First-principles data

According to DFT (r2SCAN), an O atom (bonded to 4 Zn; 3.32 Å from the defect) at interstitial H (charge -1; as a hydroxyl; nearest metals Zn at 2.3 Å, Zn at 2.3 Å, Zn at 2.4 Å, Zn at 2.6 Å and Zn at 2.9 Å) in gallium zinc oxide (amorphous, 1 Ga per 5 Zn) (remark: not checked against measurements; a learned potential made the glass; it may ionize in a larger cell; metals trap two of the electrons, and in HSE06 such forms are almost never as stable as charge +1; includes a lasting rearrangement of the glass; without the cell's charged background, about 0.2 eV higher per unit of positive charge; with the core hole its sign may differ) has an initial-state chemical shift of the O 1s binding energy from its mean in the defect-free film of -0.26 eV and an O 1s binding energy shift in the initial-state approximation, relative to the same atom without the defect of 0.05 eV. At the r2SCAN on HSE06 geometries level, the Si vacancy neighboring a S substitutional on O (VSi–SO) in low quartz (silica) (charge +1, spin 1/2, about C1 symmetry, nucleus: Si with 4 O at 1.59 to 1.64 Å, 2.99 Å from the atom with the most spin) (remark: this charge is never the stable one; the isotropic part lacks core polarization) shows an isotropic part of the ²⁹Si hyperfine tensor of 15.3 MHz and a ²⁹Si dipolar hyperfine coupling T (A∥ = a_iso + 2T) of -1.57 MHz. According to PBEsol ΔSCF on r2SCAN+rVV10 geometries, a C atom (bonded to O and Co) of intact adsorbed Co(CO)3(NO) on bare Cu(111) (coverage 1.14 per nm²) (remark: its lab check passed, but had no case like this) has a C 1s BE (vs. EF, one-point calibration to experiment) of 286.31 eV. According to DFT (r2SCAN), Ag diffusion via vacancies in HfC (hafnium carbide) (space group No. 225) (substitutional on the C site, paired with V_C) (remark: this method missed its lab check) has an activation energy for diffusion with a frozen-in vacancy concentration of 3.77 eV. According to B3LYP-D4/C-PCM with no outer waters, [Zr(C6H8N3O2)(OH)3] in water (distorted octahedral, singlet, ligand bound by 1 amine N, 1 carboxyl O and 1 ring N, protonated at ring N; ligand, in any protonation state: L-histidinate) has a highest vibrational wavenumber in the harmonic approximation of 3853 cm-1. According to DFT (LDA), a parallel bilayer of MoSi2N4 in AbBcBbA AbBcBbA stacking (εxx = εyy = +4%, atomic planes listed from the bottom, A/B/C for anions and a/b/c for cations) (remark: not checked against measurements) has an E_rel vs. AbBcBbA BcCaCcB stacking of 57.53 meV per unit cell and a perpendicular distance between facing atomic planes of neighbouring layers of 3.709 Å. According to r2SCAN+rVV10, the reaction NH2* + H2O2 → OOH* + NH3 (surface group's replacement) on amorphous Si3N4 with 4.3 NH2 and 4.3 NH per nm² (A_cell = 1.16 nm²) (remark: not checked against measurements; its edge-sharing tetrahedra may be unusually reactive; one patch of a glass that a learned potential made) has a reaction energy from separated reactants to separated products of -0.52 eV, an energy change on going from infinitely separated reactants to surface-bound products, before any desorb of -0.85 eV and a desorption energy of the gaseous byproduct of 0.34 eV. According to r2SCAN+rVV10, a free-standing (001) film of 6 cation layers cut from monoclinic (P21/c) Hf0.5Zr0.5O2 (Hf and Zr in alternate planes, with 2 HF taken up on each face per 27 Å² cell) (remark: the same calculation in HSE06 missed its lab check; sensitive to the arrangement of H; the k-mesh can miss a band edge) has a bulk-referenced ionization potential on the side with the lower vacuum level of 7.44 eV. At the HSE06 on r2SCAN geometries level, an In atom (bonded to 6 O at 2.08 to 2.27 Å) in amorphous multicomponent oxide with In, Ga and Zn cations in a mole ratio of 2:1:3 (no defects, quench #5) (remark: such values missed their lab check, which had only other elements; a learned potential made the glass) shows a ¹¹⁵In NQCC (C_Q) of 210 MHz. At the G0W0@ωB97X-D3(BJ)//ωB97X-D3(BJ) level, gaseous C2H3 (name: vinyl radical) (remark: not checked against measurements) shows an ionization energy of occupied level 1, counted from the highest, degenerate levels grouped of 9.8 eV, an ionization energy of occupied level 2, counted from the highest, degenerate levels grouped of 10.8 eV, an ionization energy of occupied level 3, counted from the highest, degenerate levels grouped of 11.1 eV, an ionization energy of occupied level 4, counted from the highest, degenerate levels grouped of 14.9 eV, an ionization energy of occupied level 5, counted from the highest, degenerate levels grouped of 15.4 eV and an ionization energy of occupied level 6, counted from the highest, degenerate levels grouped of 15.8 eV. According to RPBE, diffusion of the N vacancy along the Σ7 (321)[-111] symmetric tilt grain boundary in rock-salt TiN (remark: not checked against measurements) has a ΔE_seg (reference: same defect in bulk TiN, negative = segregation favored) of -0.30 eV. At the DD-PBE0 level, interstitial O in amorphous In-Zn oxide (In:Zn = 1:3) (at a site where it rests at charge 0 as a peroxide ion, with O bonded to Zn at 2.01 Å, Zn at 2.09 Å, In at 2.21 Å, and O bonded to Zn at 1.97 Å, In at 2.15 Å) (remark: a learned potential made the glass; not checked against measurements, and a related check on crystals missed; a single hole may be bound too weakly; one site in one model) shows a charge-state transition level (0/1-) under the CBM of 0.24 eV, a charge-state transition level (1-/2-) under the CBM of 1.29 eV, a charge-state transition level (0/1-) referenced to the VBM of 2.61 eV and a charge-state transition level (1-/2-) referenced to the VBM of 1.56 eV.